isolated Co atom adsorbed at the B-type ledge of Ag(111) (triangular microfacet geometry) by PBEsol => energy at the lower step edge relative to the terrace -0.729 eV
a single Ru adatom at a B step (with a triangular microfacet) of Mg(0001) by r2SCAN+rVV10 (remark: the adatom is metastable, as it's lower once it enters or rearranges the surface; functionals disagree on its spin) => energy at the lower step edge relative to the terrace -1.235 eV